Calculations on delta-GaSe (P63mc) with r²SCAN yield an electronic contribution to the dielectric constant from r2SCAN of 6.76. As measured, GaSe (phase not stated) has an electronic permittivity of 7.443 (high frequency).
Calculations on Na24Er7GaBr48 (P-1) with r²SCAN yield an electronic contribution to the dielectric constant from r2SCAN of 3.12.
Calculations on wurtz-kesterite Cu₂ZnSiS₄ with r²SCAN yield an electronic contribution to the dielectric constant from r2SCAN of 6.73.
With r²SCAN, we obtain for Ca5(AsO4)3Cl (P63) an electronic contribution to the dielectric constant from r2SCAN of 2.99.
With r²SCAN, we obtain for Ag₂CdSiSe₄ (No. 121) an electronic contribution to the dielectric constant from r2SCAN of 7.22.
With r²SCAN, we obtain for Sr2SmSbO6 (P21/c) an electronic contribution to the dielectric constant from r2SCAN of 3.76.
With r²SCAN, we obtain for BaBi₂O₄ (No. 12) an electronic contribution to the dielectric constant from r2SCAN of 3.71.
Calculations on Cu2CdSiSe4 (Pmn21) with r²SCAN yield an electronic contribution to the dielectric constant from r2SCAN of 8.13.